elpasolite Rb2NaScF6 | r²SCAN, of the electrons alone, at long wavelengths | birefringence 0.000 | refractive index 1.460
post-perovskite CaRhO3, wavelength: 633, thickness: 10 | PBEsol, for the best-conducting or the mean polarisation | energy of the lowest plasmon for the best-conducting or the mean polarisation 6.34 eV
SbI3Cl8 [P-1, #2] | r²SCAN+rVV10 | magnetic moment 0.00 μB per atom
arsenolite (As4O6) [Fd-3m, #227] | DFT (r2SCAN) | formation energy -1.26 eV per atom; vs measured: formation enthalpy -656.8 kJ/mol for As2O3 (arsenolite, 298 K)
Sr2GaNbO6 [I4/mmm, #139] | r²SCAN+rVV10 | formation energy -3.04 eV per atom
BaF6 [I41/amd, #141] | a learned potential, on a structure that the potential relaxed and DFT didn't | volume by a learned potential, on a structure that it relaxed and DFT didn't 16.94 Å³ per atom | formation energy by a learned potential, on a structure that it relaxed and DFT didn't -1.561 eV per atom | energy above rivals by a learned potential, on a structure that it relaxed and DFT didn't 263 meV per atom
Rb2Hg3Se4 [Cm, #8] | r²SCAN+rVV10 | density-of-states mass of the electrons 0.17 mₑ | electron mass in the lightest direction 0.14 mₑ | electron mass in the heaviest direction 0.30 mₑ | electrons' distance to the next band at their edge 1.06 eV | density-of-states mass of the holes 3.13 mₑ | hole mass in the lightest direction 0.44 mₑ
Na2LiFeF6 [Fm-3m, #225] | r²SCAN+U | calculated least direct gap 3.74 eV